DFT results

MoW$_3$Se$_6$Te$_2$ (Pmm2, orthorhombic), -1% strain applied along the [001] axis / PBE+D3(BJ) (remark: doubtful: the k-points may have missed a band edge, or a crossing of bands) / electron effective mass m* 0.62 m_0
AlGa$_2$InAs$_4$ (Cm, monoclinic) / TPSS / electron effective mass m* 0.03 m_0
PtHfS$_4$ (P2/m, monoclinic), -1.6% strain applied along the [001] axis / DFT-LDA / electron effective mass m* 0.43 m_0
ordered In$_{0.75}$Al$_{0.25}$N (Pm, monoclinic) / DFT (PBEsol) / electron effective mass m* 0.07 m_0
HfZrPb$_2$O$_6$ (Pmm2, orthorhombic) / LAK / electron effective mass m* 0.34 m_0
WMoS2Se2 (Cm), +2.4% uniaxial strain along [001] / GFN1-xTB (tight binding) / electron effective mass m* 1.01 m_0
NaK$_5$Se$_3$ (P-62m, hexagonal), with the lattice vectors of K$_5$AgSe$_3$ / PBE+D3 / electron effective mass m* 0.26 m_0
Hg$_2$Cd$_2$Cl$_3$I$_5$ (Pmm2, orthorhombic), ε$_{biax}$ = +3% in the (001) plane / PBE+D3(BJ) / electron effective mass m* 0.24 m_0
Al$_3$B$_5$N$_8$ (Amm2, orthorhombic) / rev-vdW-DF2 / electron effective mass m* 0.52 m_0
Na6Cl5Br (Cmmm), -1.5% biaxial strain in the (010) plane / DFT-LDA / electron effective mass m* 0.37 m_0
Si2GeO6 (C222) / BLYP / electron effective mass m* 1.47 m_0
WSSe (P3m1, trigonal), ε$_{biax}$ = +1.6% in the (0001) plane / PBE+D3(BJ) / electron effective mass m* 0.42 m_0
Hf$_2$SrBaO$_6$ (P4/mmm, tetragonal), sheared by +3.6% between the [110] and [001] axes / r2SCAN meta-GGA / electron effective mass m* 0.48 m_0
thenardite (Na2SO4) (Fddd) / RPBE / electron effective mass m* 0.54 m_0
tantalum pentoxide (Pbam, orthorhombic), sheared by +3.6% between the [100] and [010] axes / DFT (PBE) / electron effective mass m* 0.72 m_0
ordered Sn$_{0.2}$Si$_{0.8}$C (I-4m2, tetragonal), sheared by +2.25% between the [110] and [001] axes / GFN1-xTB (tight binding) / electron effective mass m* 0.45 m_0
CdScAlTe4 (I-4) / DFT-LDA / electron effective mass m* 0.45 m_0
GaScGeSiO$_7$ (P1, triclinic), -3% biaxial (001) strain at constant perpendicular cell length / optB88-vdW / electron effective mass m* 0.51 m_0
CaZnMnO4 (I4mm) / DFT (PBEsol) (remark: doubtful) / electron effective mass m* 0.39 m_0
ilmenite silver antimonate (R-3, rhombohedral) / LAK / electron effective mass m* 0.26 m_0
Sn$_2$Ba$_3$As$_4$ (P2$_1$/c, monoclinic), +3.6% strain along the [001] axis, no transverse cell relaxation / DFT-LDA (remark: doubtful: the k-points may have missed a band edge, or a crossing of bands) / electron effective mass m* 0.60 m_0
monoclinic cesium dihydrogen phosphate (P2$_1$/m, monoclinic), ε$_{biax}$ = -0.75% in the (001) plane / DFT (PBE) / electron effective mass m* 0.48 m_0
WMoO6 (Cmm2), +2% uniaxial strain along [100] / DFT (PBE) (remark: doubtful) / electron effective mass m* 0.49 m_0
MoSSe (P-6m2, hexagonal), ε$_{biax}$ = -2.25% in the (0001) plane / PBE+D3(BJ) / electron effective mass m* 0.47 m_0
HgCd$_4$Mg$_3$S$_8$ (Pm, monoclinic) / DFT-LDA / electron effective mass m* 0.16 m_0
Zn2SSe (P3m1), +1.6% biaxial strain in the (0001) plane / LAK / electron effective mass m* 0.19 m_0
hafnium disulfide, two-dimensional (2D) nanosheet, +1.5% equibiaxial in-plane strain / DFT (PBE) / electron effective mass m* 0.47 m_0
ordered Ga$_{0.75}$Al$_{0.25}$P (R3m, rhombohedral), ε$_{biax}$ = +2.4% in the (0001) plane / DFT (PBE) / electron effective mass m* 0.19 m_0
MgSnN2 (P3m1) / mBJ / electron effective mass m* 0.16 m_0
Au$_7$NaO$_4$ (C2/m, monoclinic) / DFT (PBE) / electron effective mass m* 1.84 m_0
tetragonal BaTiO3 (P4mm) / DFT (PBE) (remark: doubtful) / electron effective mass m* 0.66 m_0; vs measured: electron mass = 6.5 m_e (n-type)
ordered Ge$_{0.5}$Si$_{0.5}$O$_2$ (P2$_1$/c, monoclinic), +1% strain applied along the [001] axis / GLLB-SC / electron effective mass m* 0.38 m_0